DFT results

TiN in Fm-3m, open step along [11-2] on the Ti-ended (111) surface, unreconstructed, one layer high, from the vicinal (153) surface with terraces 4.5 Å wide, lowest-energy edge termination in PBEsol at midway chemical potentials, whose least coordinated atom is Ti with 3 neighbours, with 1 more N atom per period than the crystal and its terraces would have by r2SCAN+rVV10 on rescaled PBEsol geometries (remark: run without spin, though a magnetic state lies lower; such dipoles came out smaller than the few measured ones) -> dipole moment per step-edge period μ$_{step}$ (positive for a work function decrease) 1.038 D